Ba5(BO3)3F in Pnma, at 300 K by r2SCAN meta-GGA -> upper cut-off frequency enclosing 50% of the integrated spectral thermal conductivity κ(ω) 35 cm^-1, upper cut-off frequency enclosing 90% of the integrated spectral thermal conductivity κ(ω) 119 cm^-1
MgCoF4 in I41md, 300 K by r2SCAN+U -> upper cut-off frequency enclosing 50% of the integrated spectral thermal conductivity κ(ω) 93 cm^-1, upper cut-off frequency enclosing 90% of the integrated spectral thermal conductivity κ(ω) 237 cm^-1
TlSbP2S6 in P21, at 300 K by r2SCAN+rVV10 -> upper cut-off frequency enclosing 50% of the integrated spectral thermal conductivity κ(ω) 20 cm^-1, upper cut-off frequency enclosing 90% of the integrated spectral thermal conductivity κ(ω) 54 cm^-1
ZnAlON in Pmc21, at 600 K by r2SCAN meta-GGA -> upper cut-off frequency enclosing 50% of the integrated spectral thermal conductivity κ(ω) 75 cm^-1, upper cut-off frequency enclosing 90% of the integrated spectral thermal conductivity κ(ω) 350 cm^-1
CaSnS2F in P4/nmm, 300 K by r2SCAN+rVV10 -> upper cut-off frequency enclosing 50% of the integrated spectral thermal conductivity κ(ω) 91 cm^-1, upper cut-off frequency enclosing 90% of the integrated spectral thermal conductivity κ(ω) 213 cm^-1
Ba3MgRu2O9 in P-3m1, at 600 K by r2SCAN meta-GGA -> upper cut-off frequency enclosing 50% of the integrated spectral thermal conductivity κ(ω) 62 cm^-1, upper cut-off frequency enclosing 90% of the integrated spectral thermal conductivity κ(ω) 204 cm^-1
CaMn2Bi2 in P-3m1, 300 K by r2SCAN+rVV10 -> upper cut-off frequency enclosing 50% of the integrated spectral thermal conductivity κ(ω) 41 cm^-1, upper cut-off frequency enclosing 90% of the integrated spectral thermal conductivity κ(ω) 69 cm^-1
Mn2Se3S in Pm, at 600 K by r2SCAN+rVV10 -> upper cut-off frequency enclosing 50% of the integrated spectral thermal conductivity κ(ω) 67 cm^-1, upper cut-off frequency enclosing 90% of the integrated spectral thermal conductivity κ(ω) 115 cm^-1